DFT results

Crystal & Symmetry & Case & Method & Remark & Result \\
\hline
amorphous gallium zinc oxide with an atomic Ga:Zn ratio of 1:1 & - & O atom (bonded to 2 Ga and 1 Zn at 1.83 to 1.99 Å), defect-free quenched configuration #5 & LAK on r²SCAN geometries & such values missed their lab check; a learned potential made the glass & ¹⁷O QCC (C_Q) 4.29 MHz \\
uncovered (0001) face of ruthenium & - & band of the bend of CH bonded to two C and two Ru (mixed with the bend of CH bonded to two C and Ru; C-C stretch of CH bonded to two C and Ru; the 2nd highest in wavenumber of 3 such; one mode per cell) at the reacting site after the step RuCp2 → C10H9Ru* + H* (RuCp2 dissociates at a C-H bond of a ring), supercell cross-section 1.0 nm² & r²SCAN+rVV10 & such values missed their lab check in r2SCAN+rVV10; the product may have lower forms & harmonic frequency ω 1048 cm-1 \\
Ni_W–H_ad complex in free-standing monolayer 2H-WS$_{2}$ & - & - & r²SCAN+rVV10 & such values missed their lab check & charge-state transition level (-1/-2) referenced to the VBM 2.51 eV; charge-state transition level (-1/-2) under the CBM -0.54 eV; ε(-1/-2) vs. vacuum -3.44 eV \\
Ge dangling bond back-bonded to three Ge atoms near the HfO$_{2}$/Ge(001) interface & - & 0.6 Å into the Ge from interface 1, the upper (001) face of Ge against HfO2, total charge 0, reaction: Ge-H → bare Ge + H in a nearby bond & HISS + transition-state theory with a kT/h prefactor & one path at one site in one model; a route with other bond changes is lower; the bonds that change differ from those named; not checked against measurements & log10 of the ZPE-corrected forward rate constant in s⁻¹ at 125 °C -15.0; log10 of the ZPE-corrected forward rate constant in s⁻¹ at 400 °C -3.3; log10(k$_{rev}$/s⁻¹) with zero-point energy correction at 125 °C 2.6; log10(k$_{rev}$/s⁻¹) with zero-point energy correction at 400 °C 7.0 \\
H-terminated 4H-SiC(000-1) with bilayer steps & - & reaction H(g) + H* → H2(g) (abstraction by a radical) at a surface Si atom at a step's edge, periodic surface cell, 2.62 nm² & RPBE//r²SCAN+rVV10 & not checked against measurements & energy of the adsorbed products relative to the separated reactants, before desorption -0.88 eV; E$_{des}$ (product) -0.01 eV \\
adsorbed BCl$_{3}$ on β-Si$_{3}$N$_{4}$(0001) with surface Si–H and NH densities of 6.0 and 6.0 nm⁻² & - & non-dissociative adsorption, θ = 0.67 nm⁻² & r²SCAN+rVV10 & - & deformation energy of the surface 0.84 eV; E$_{def}$(adsorbate) 1.90 eV; adsorbate-surface interaction energy relative to the deformed fragments -3.24 eV; nonlocal correlation contribution to the adsorption energy (dispersion) -0.34 eV; ΔZPE_ads 0.03 eV; highest adsorbate harmonic frequency 773 cm-1 \\
uncovered (110) face of molybdenum & - & band of the antisymmetric deformation of CH3 bonded to three Mo (mixed with the umbrella of CH3 bonded to three Mo; the lower in wavenumber of 2 such; one mode per cell) at the reacting site after the step InMe3 → InMe2* + Me*, supercell cross-section 1.1 nm² & r²SCAN+rVV10 & such values missed their lab check in r2SCAN+rVV10; the product may have lower forms & harmonic frequency ω 1282 cm-1; harmonic frequency ω of the deuterated analog (D for H) 943 cm-1 \\
luzonite-type AlGa$_{3}$As$_{4}$ & - & Ga-site Ni, alloy with ordered site occupancies & HSE06 & a charge may not be stable; this method missed its lab check on levels & emission linewidth at room temperature for hole capture by the -2 charge state 0.23 eV \\
HfZrO4 & Pc & Mg on Hf's site next to a vacancy of O, on the O site with 2 Hf + 1 Zr neighbours at a mean 2.11 Å, net spin 0 μB at charge +2 and 1 μB at charge +1 & HISS & a lower electronic state was found; one charge is never the lowest (negative U); one vibration describes it poorly; the carrier changes its orbital on the way; such barriers missed their lab check, and real ones can be far lower & Marcus-theory energy barrier to electron capture, initial charge +2 0.03 eV \\
cubic BN & - & B-site Cr, μ$_{tot}$(q = +1) = 2 μB, μ$_{tot}$(q = 0) = 3 μB & HISS & this method missed its lab check & charge-state transition level (+1/0) referenced to the VBM 2.94 eV; charge-state transition level (+1/0) under the CBM 3.71 eV \\
(Ga, Lu) co-doped layered hexagonal AlN with 12.5% Ga and 12.5% Lu on the cation sites, layers held flat & - & unstressed, disorder represented by a single Al$_{36}$Ga$_{6}$Lu$_{6}$N$_{48}$ quasirandom cell & r2SCAN & not checked against measurements & a-axis length 3.377 angstrom; lattice constant c 4.302 angstrom \\
clean (0001) facet of α-Al$_{2}$O$_{3}$ & - & etch step Cl2(g) → Cl (on 1 Al) + Cl (on 1 O), with the surface's O-Al formed (Cl2 breaking its Cl-Cl bond), 1.37 nm^2 surface supercell & ωB97M-V//r²SCAN+rVV10 & not checked against measurements & E$_{ads}$ before reaction (negative = bound) -0.37 eV; reaction energy ΔE$_{r}$ from the isolated reactants to the product -0.91 eV \\
wurtzite AlN & P6$_{3}$mc, no. 186 & interstitial Cl atom, charge state +1 & HSE06 (partly with r²SCAN force constants) + T-matrix & not checked against measurements; the defect's scattering is probably a little low; a charged defect's resonance can depend on the cell's size & lowest frequency of resonant phonon scattering, identified from phase shifts, sharp or broad 4.2 THz \\
the reaction SiCH3* + H* → CH4* + Si* on Pt(111) & - & - & rev-vdW-DF2 & - & TS C···Si distance (bond cleavage) 2.16 angstrom; forming C-H bond distance at the TS 1.36 angstrom; magnitude of the imaginary vibrational wavenumber at the saddle point, slab kept rigid 1163 cm-1; net charge on the adsorbate at the saddle point (Bader partitioning) 1.50 e; ZPVE correction to the forward barrier height -0.01 eV \\
reactant complex of the gas-phase oxidative addition Cu(hfac) + H2O → CuH(hfac)(OH) & - & singlet; hfac: hexafluoroacetylacetonate & ωB97X-D3(BJ) & - & ΔS(298 K, 1 bar) relative to separated reactants -123.2 J/(mol K); Σq_Hirshfeld (atoms of reactant 1) -0.17 e \\
beta-Ga$_{2}$O$_{3}$ & C2/m, no. 12 & O-site S, 3-fold Ga-coordinated O site, mean distance 1.91 Å, total magnetic moment 1 μB for q = +3 and 0 μB for q = +2 & r2SCAN & one charge is never the lowest (negative U); one charge would lose its carrier to a band; from an extrapolated curve; such barriers missed their lab check, and real ones can be far lower & electron capture barrier E$_{b}$ (classical, CCD, initial charge state q = +3) 0.95 eV; Marcus-theory energy barrier to electron capture, initial charge +3 1.28 eV \\
orthorhombic (Pca2_1) Hf$_{0.5}$Zr$_{0.5}$O$_{2}$(111) ferroelectric capacitor with Ru(0001) electrodes at zero bias & - & 6 cation planes thick, ordered alloy, hcp Ru strained to fit the film, abrupt single-domain model, polarization counted from cubic fluorite, with V in place of all the outermost cations and 1/2 O added for each outermost cation at its top interface, polarized toward the top interface & RPBE on r²SCAN+rVV10 geometries & not checked against measurements; sensitive to spin; the film became distorted at an interface & out-of-plane electric field E$_{z}$ inside the film (negative if antiparallel to P) 4.9 MV/cm \\
MoN & Pnma & interstitial P, most stable site, P takes a site of N and pushes that atom out, P next to 6 Mo and 7 N, host N displaced off the lattice sites, P taken from PH3 with release of H2 & r2SCAN & not checked against measurements; the defect's cell may have distorted, which slightly raises its energy; the small cell strains the interstitial, raising its energy & solution energy without ZPE correction 4.57 eV; ZPE-corrected solution energy 4.41 eV \\
reaction Ni(iPr-amd)2(g) + 2 SiH2I2(g) → NiSi2(s) + 2 CH3CH(CH3)NCHCH3(g) + 2 CH3CN(g) + C2H2(g) + 2 H2(g) + 4 HI(g) & - & iPr-amd: N,N'-diisopropylacetamidinate & optB88-vdW//rev-vdW-DF2 & this method missed its lab check, putting depositions too far uphill & ΔE$_{el}$ for the reaction 6.92 eV; Δ$_{r}$G at 200 °C, p$_{i}$ = 1 bar for every gas 0.22 eV; Δ$_{r}$G at 300 °C, p$_{i}$ = 1 bar for every gas -0.97 eV; Δ$_{r}$G at 400 °C, p$_{i}$ = 1 bar for every gas -2.15 eV \\
[Mn(HNO$_{3}$)(OH)(H$_{2}$O)$_{4}$]2+ cation in aqueous media & - & octahedral, quintet, ligand bound by 1 O, protonated at O; ligand, in any protonation state: nitrate & ωB97M-V/SMD//B3LYP-D4 with no outer waters & - & Mn partial atomic charge (IAO) 1.74 e; IAO charge on the HNO$_{3}$ ligand -0.09 e; IAO charge per coordinated H2O (avg.) 0.18 e; q$_{IAO}$(OH ligand) -0.36 e; q$_{IAO}$(most positive H) 0.461 e; spin population ρ$_{s}$(Mn) 3.89 \\
interstitial W solute atom in hydrogenated amorphous silicon carbonitride SiCN:H (39% H) & - & q = +2, E$_{F}$ = E$_{g}$/2 above the VBM, average of the lowest-energy sites of all cells & r2SCAN & not checked against measurements; the glass is a bond-switching model; the glass settled further in some cells & formation energy in the W-rich limit (bulk W reference) 6.02 eV; solution energy with a gas-phase W atom as reference -1.90 eV \\
HBr on unterminated Ge(111)-(2×2) adatom/rest-atom surface & - & non-dissociative adsorption, θ = 0.60 nm⁻² & r²SCAN+rVV10 & at best metastable, as a reacted form is lower in r2SCAN+rVV10 & Bader charge on the adsorbate (net, positive for electron loss) -0.16 e; vacuum level shift upon adsorption 0.29 eV \\
amorphous indium zinc oxide with an atomic In:Zn ratio of 1:3 & - & O atom (bonded to 4 Zn; 3.18 Å from the defect) at an O vacancy with one H 3.2 Å away (charge -1; as H on metal; the missing O was bonded to 4 Zn; the metals nearest to the vacant site are Zn at 1.5 Å, Zn at 1.6 Å, Zn at 2.0 Å, Zn at 2.7 Å and Zn at 3.2 Å) & r2SCAN & not checked against measurements; a learned potential made the glass; it may ionize in a larger cell; metals trap two of the electrons, and in HSE06 such forms are almost never as stable as charge +1; without the cell's charged background, about 0.2 eV higher per unit of positive charge; with the core hole its sign may differ & initial-state O 1s core-level binding energy shift relative to the O average in the defect-free film 0.10 eV; ΔE$_{B}$(O 1s, initial state) with respect to the same site in the defect-free cell -0.02 eV \\
Ta-doped anatase TiO$_{2}$ (I41/amd) with 1.56% of the Ti sites substituted (4.6×10²⁰ cm⁻³) & - & periodically repeated neutral dopants, lattice constants fixed at the undoped r2SCAN values, no SOC & TASK on r²SCAN geometries & not checked against measurements & electron–dopant scattering potential (rms matrix element × cell volume) for states 0.66 Å⁻¹ apart and 0.12 eV from the band edge 6 eV Å³ \\
amorphous In-Ga-Zn oxide (In:Ga:Zn = 3:1:1) & - & O atom (bonded to 1 In, 1 Ga and 1 Zn; 3.38 Å from the defect) at an O vacancy holding one H (charge -1; as H on metal; the missing O was bonded to 2 In and 1 Ga; nearest metals In at 2.0 Å, Ga at 2.2 Å, In at 2.3 Å, In at 3.4 Å and Ga at 3.6 Å) & r2SCAN & not checked against measurements; a learned potential made the glass; metals trap two of the electrons, and in HSE06 such forms are almost never as stable as charge +1; without the cell's charged background, about 0.2 eV higher per unit of positive charge; with the core hole its sign may differ & initial-state O 1s core-level binding energy shift relative to the O average in the defect-free film 0.02 eV; ΔE$_{B}$(O 1s, initial state) with respect to the same site in the defect-free cell 0.00 eV \\
SiO$_{2}$ layer on the 4H-SiC(11-20) surface & - & O atom (bonded to 2 Si at 1.58 to 1.59 Å with an angle of 161°; 4.7 Å from the defect's centre; 4.9 Å into the amorphous SiO2 from the interface) at an O vacancy (charge 0; 2.0 Å into the amorphous SiO2 from the interface) in a stack & PBEsol ΔSCF on HSE06 geometries & atoms' shifts narrowly missed their lab check; one small model of the interface & O 1s CLS vs. mean BE inside defect-free a-SiO$_{2}$ -0.03 eV; initial-state term of the O 1s XPS chemical shift, measured from the mean peak position within the amorphous SiO$_{2}$ layer of the model without the defect -0.09 eV; O 1s CLS, screening part (ref. mean line inside defect-free a-SiO$_{2}$) 0.06 eV \\
Si3Ge (P-4m2) with B on 0.521% of the Si sites (1.9×10²⁰ cm⁻³) & - & ordered alloy, periodic array of neutral dopants, site beside 4 Si, at the undoped r2SCAN lattice, site symmetry -42m, no spin-orbit coupling & TASK on r²SCAN geometries & the same calculation in HSE06 missed its lab check; another form is close in energy, and other methods may prefer it & m*$_{h}$,opt 0.287 m_0; ħω_p 0.952 eV \\
(CH3)2NNH2 adsorbed on Ir(111) precovered with 1.9 (MeCp) per nm² & - & 1.61 nm² cell & optB88-vdW//rev-vdW-DF2 & the same calculation in rev-vdW-DF2 missed its lab check on clean surfaces; the clean surface's cell may differ in width & ΔE$_{ads}$ relative to the clean surface (positive = weaker adsorption) 0.39 eV \\
bixbyite In$_{2}$O$_{3}$ & - & In-site Tc, charge +3, spin 1/2, on the In site with 6 O at a mean 2.19 Å, about C2 symmetry, nucleus: In with 5 O at 2.12 to 2.18 Å, 3.49 Å from the atom with the most spin, mean of 2 alike & PBEsol on HSE06 geometries & - & quadrupolar coupling constant C$_{Q}$ of ¹¹⁵In 221 MHz; ∫(ρ↑ − ρ↓) dV over the atom's Voronoi cell 0.002 electrons \\
(2×1) Si(001) with H termination everywhere else & - & band of the Si-Cl stretch of Cl bonded to Si (mixed with the motion of the slab's own bonds; rock of SiH3 bonded to Si; one mode per cell) at the reacting site after the step SiH3Cl(g) → SiH3* + Cl* (at the two atoms of one dimer (bare Si and bare Si)), supercell cross-section 2.4 nm² & PBEsol & the product may have lower forms & mean length of the bonds involved in the stretch 2.092 angstrom \\
α-cristobalite SiO2(101) with 4.9 single silanols per nm² & - & reaction O-H* + V(NEtMe)4 → O-V(NEtMe)3* + HNEtMe (first ligand exchange), 1.63 nm² cell & HSE06-D3(BJ)//r²SCAN+rVV10 & r2SCAN+rVV10 missed its lab check on barriers; a barrierless path may exist; a higher saddle may lie on the way; other bonds change too; the saddle covers only a later part of the step & energetic span of the reaction path, desorption included (largest rise from any state to a later one) 0.50 eV \\
wurtzite GaN & P6$_{3}$mc, no. 186 & Mg–Zn defect pair (Mg$_{Ga}$–Zn$_{Ga}$), most stable geometry for each charge state & HSE06 & its two charges lie on unlike sites or axes; not checked against measurements & charge-state transition level (0/-1) referenced to the VBM 0.27 eV; rate of change with pressure of E$_{T}$ − E$_{V}$ for the (0/-1) level 1 meV/GPa; pressure coefficient of the (0/-1) transition level relative to the conduction band, as depth below the CBM 37 meV/GPa \\